DFT results

SevenNet-0 (machine-learned potential) run on orthorhombic Hf1 O8 Si1 Sn2 [Pmmm], (001) plane strained biaxially by +1% finished: energy relative to the unstrained cell = 3.883 meV/atom, mean in-plane stress, positive in tension = 5.299 GPa
PBE+SOC run on zinc-blende cadmium(II) telluride [F-43m], (001) plane strained biaxially by +2.4% finished: computed band gap = 0.20 eV [observed: unstrained CdTe (zinc blende, F-43m): band gap = 1.5 eV]